First-principles data

compound	system	theory	remark	impurity-induced excess boundary resistance (resistance × area) [fΩ m²]	areal resistance [fΩ m²]	average reflection probability R [%]	ballistic Landauer conductance per unit area [×10¹⁵ S/m²]
oxygen at a Σ3 (112)[1-10] symmetrical tilt grain boundary in face-centered cubic iridium	solute in interstitial positions, 5.52 per nm² of boundary area	LAK + Landauer transport	the same calculation in r2SCAN missed its lab check on pure metals' clean boundaries; may not be converged	0.124	0.727	58.9	0.8096
Co-for-Si substitution at the (101) twin boundary of C54-TiSi2	1.24 solute atoms per nm², with a the shortest axis and c the longest	LDA + Landauer transport	the same calculation in r2SCAN missed its lab check on pure metals' clean boundaries; what a magnetic solute adds depends strongly on the functional; the functionals differ on the solute's moment; may not be converged; its magnetic state is unsure	0.114	1.09	41.2	0.3774